Calculated properties

| Compound | Symmetry | Functional | Result |
|---|---|---|---|
| Ge$_{2}$As$_{2}$Te$_{5}$ | P$\bar{3}$m1 | the study of doping limits (r2SCAN+rVV10, against HSE06's band edges) | n-type doping limit (E$_{CBM}$ − E$_{F}$) 0.66 eV; E$_{F}$ − E$_{V}$ at the p-type doping limit -0.01 eV |
| MgCd2ZnTe4 | I-4 | the study of doping limits (r2SCAN+rVV10, against HSE06's band edges) | n-type doping limit (E$_{CBM}$ − E$_{F}$) 0.104 eV; E$_{F}$ − E$_{V}$ at the p-type doping limit -0.04 eV |
| Y6MoO12 | R-3 | the study of doping limits (r2SCAN, against HSE06's band edges) | n-type doping limit (E$_{CBM}$ − E$_{F}$) 0.28 eV; E$_{F}$ − E$_{V}$ at the p-type doping limit 1.59 eV |
| Sr$_{3}$(BO$_{3}$)$_{2}$ (strontium orthoborate) | R$\bar{3}$c | the study of doping limits (r2SCAN+rVV10, against HSE06's band edges) | n-type doping limit (E$_{CBM}$ − E$_{F}$) 0.77 eV; E$_{F}$ − E$_{V}$ at the p-type doping limit 0.42 eV; min(n-type doping limit below CBM, p-type doping limit above VBM) 0.42 eV |
| Ga$_{4}$SnSb$_{2}$Te | I$\bar{4}$2m | the study of doping limits (r2SCAN, against HSE06's band edges) | n-type doping limit (E$_{CBM}$ − E$_{F}$) 0.37 eV; E$_{F}$ − E$_{V}$ at the p-type doping limit 0.10 eV |
| BiCuOS (bismuth copper oxysulfide) | P4/nmm | the study of doping limits (r2SCAN, against HSE06's band edges) | n-type doping limit (E$_{CBM}$ − E$_{F}$) 0.60 eV |
| PbIBr (lead bromide iodide) | Pnma | the study of doping limits (r2SCAN+rVV10, against HSE06's band edges) | n-type doping limit (E$_{CBM}$ − E$_{F}$) 0.83 eV |
| orthorhombic lithium gallium selenide | - | the study of doping limits (r2SCAN+rVV10, against HSE06's band edges) | n-type doping limit (E$_{CBM}$ − E$_{F}$) 0.62 eV; E$_{F}$ − E$_{V}$ at the p-type doping limit 0.39 eV |
| GeSb$_{4}$S$_{7}$ | P$\bar{3}$m1 | the study of doping limits (r2SCAN+rVV10, against HSE06's band edges) | n-type doping limit (E$_{CBM}$ − E$_{F}$) 0.65 eV; E$_{F}$ − E$_{V}$ at the p-type doping limit 0.68 eV |
| Cu$_{2}$ZnSnTe$_{2}$Se$_{2}$ | C2 | the study of doping limits (r2SCAN, against HSE06's band edges) | n-type doping limit (E$_{CBM}$ − E$_{F}$) 0.30 eV; E$_{F}$ − E$_{V}$ at the p-type doping limit -0.07 eV |
| Mg4SiS6 | Cc | the study of doping limits (r2SCAN+rVV10, against HSE06's band edges) | n-type doping limit (E$_{CBM}$ − E$_{F}$) 0.787 eV |
| Sr4CaO5 | I4/m | the study of doping limits (r2SCAN, against HSE06's band edges) | n-type doping limit (E$_{CBM}$ − E$_{F}$) 0.01 eV; E$_{F}$ − E$_{V}$ at the p-type doping limit 0.32 eV |